Simulation summary

Within r²SCAN, NiMg$_5$ [P4/mmm] is found to have an enthalpy of formation of -0.02 eV atom⁻¹.

Cd2BeZnS2Se2 [Pm] was studied in PBEsol, where its directional harmonic mean hole mass ⟨1/m$_h$*⟩⁻¹ equals 0.360 m₀, its G$_{Hill}$ equals 25.23 GPa, its isotropic Young's modulus in the Voigt–Reuss–Hill (VRH) scheme equals 66.98 GPa, its maximum phonon frequency at Γ (simulation cell) equals 540.5 cm⁻¹, its mixing energy relative to CdZnSSe and CdBeSSe in the Pmn21 structure equals 5.957 meV atom⁻¹ and its Poisson's ratio (Voigt–Reuss–Hill average) equals 0.328.

Within r²SCAN, TeO$_3$ [Pnna] is found to have a softest optical mode frequency at q = 0 (negative if unstable) of 54.55 cm⁻¹, an average lattice thermal conductivity at room temperature of 22.62 W/(m K) and a Tr(κ$_L$)/3 at room temperature with zero isotopic mass variance of 23.21 W/(m K).

chalcopyrite ZnGeSb2 [I-42d] was studied in HSE06, where its enthalpy of formation equals -0.07 eV atom⁻¹.

Within MS2, RuRhGaGe [F-43m] is found to have a cell volume per atom of 13.6 Å³ per atom.

Within HSE06, HfSiO4 [I41/amd] (+1% biaxial strain in the (001) plane) is found to have a calculated electronic band gap of 7.07 eV. Experiment gives unstrained HfSiO4 (amorphous) a band gap of 6.0 eV.

W$_3$TaCN$_3$ [Pmm2] was studied in LDA, where its cell volume per atom equals 10.1 Å³ per atom.

CdMg$_3$Se$_4$ [P$\bar{4}$3m] was studied in r²SCAN+rVV10, where its cell volume per atom equals 26.6 Å³ per atom.

Within BEEF-vdW, Co$_2$LaB$_2$ [I4/mmm] ((001)-plane biaxial strain: -3%) is found to have a ρ × λ parallel to the c axis of 11.40 10⁻¹⁶ Ω m², a strain energy per atom of 23.11 meV atom⁻¹ and an average in-plane stress (tensile positive) of -8.898 GPa.

Within PBEsol, CdMg$_2$P$_2$ [P3m1] is found to have an enthalpy of formation of -0.44 eV atom⁻¹.

ZnCdBe$_2$S$_4$ [P3m1] was studied in r²SCAN, where its enthalpy of formation equals -0.96 eV atom⁻¹.

In$_4$Se$_3$S [R3m] (pressurized to 1 GPa) was studied in r²SCAN+D3(BJ), where its cell volume per atom equals 27.8 Å³ per atom.

Within r²SCAN, α-VBiPbO$_5$ (-0.5% [001] uniaxial strain) is found to have a cell volume per atom of 16.2 Å³ per atom.

In$_5$As$_4$Sb [R3m] was studied in PBEsol, where its elastic stiffness coefficient c$_{44}$ equals 21.66 GPa, its Poisson's ratio (Voigt–Reuss–Hill average) equals 0.302, its theoretical Vickers hardness (H$_v$, empirical model) equals 3.604 GPa, its longitudinal wave velocity of the polycrystalline aggregate equals 3.869 km/s, its shear sound speed (polycrystalline) equals 2.062 km/s and its Debye temperature from elastic constants equals 222.1 K.

Within DD-r²SCANH, ZnNaCsO$_2$ [C2/c] is found to have a calculated electronic band gap of 5.16 eV.

Within MGGAC, ZrTeS4 [P2/m] (+1.8% shear strain between [100] and [010]) is found to have a calculated electronic band gap of 1.35 eV.